monoclinic (P21/c) ZrO2 with Sc on 12.5% of the cation sites and F on 6.25% of the anion sites, stress-free, one quasi-random Zr28Sc4O60F4 cell / HSE06 on r2SCAN+rVV10 geometries (remark: not checked against measurements) / energy relative to the polar Pca21 phase: -62.0 meV per formula unit
the gas-phase dissociation WHCl⁺ → WCl⁺ + H / ωB97M-V//ωB97X-D3(BJ) (remark: not checked against measurements) / dissociation energy at 0 K: 2.77 eV
Br loss from adsorbed MoOBr3 to give MoOBr2* and Br* on β-Mo2N(001) with Mo/N termination / harmonic transition-state theory on rev-vdW-DF2 (remark: this method missed its lab check on barriers) / log10 of the forward rate constant in s⁻¹ (200 °C): 10.4 / log10 of the forward rate constant in s⁻¹ (300 °C): 10.8 / log10 of the forward rate constant in s⁻¹ (400 °C): 11.1 / log10 of the backward rate constant in s⁻¹ (300 °C, per site at unit coverages): 11.0
monoclinic HfO2 in P21/c, Si on Hf's site next to a vacancy of Hf, charge -3, spin 1/2, about C1 symmetry, nucleus: Hf with 7 O at 2.02 to 2.26 Å, 3.65 Å from the atom with the most spin / DD-PBE0 on HSE06 geometries (remark: the isotropic part lacks core polarization) / isotropic ¹⁷⁷Hf hyperfine coupling a: -1.74 MHz / axial ¹⁷⁷Hf hyperfine coupling b (A∥ = a + 2b): 0.08 MHz